When AgPRb₂S₄ [P1̄, triclinic] is calculated with HSE06+D3, the magnetic moment is 0.0 μB/atom. We ran HSE06 hybrid DFT on SbCl5 [P63/mmc] and found that its HSE06 Fermi surface complexity factor for electrons is 1, its minimum eigenvalue of the electron effective mass tensor at the HSE06 level is 0.44 m0, its HSE06 conduction-band effective mass in the heavy-mass direction is 0.50 m0, its minimum vertical separation between the two lowest conduction bands near the CBM (HSE06) is 0.11 eV, its assured n-type complexity factor calculated with the HSE06 hybrid functional is 1 and its assured DOS mass md* for electrons from HSE06 is 0.47 m0. When HfZr3 [P63/mmc] is calculated with derived from Eliashberg theory (on r²SCAN's linear response, with PBEsol's spin-orbit correction), the clean-limit depairing current density is 5.34 MA/cm². When MgHgS2 [P-4m2] is calculated with HSE06 hybrid DFT, the computed electronic band gap is 2.1 eV.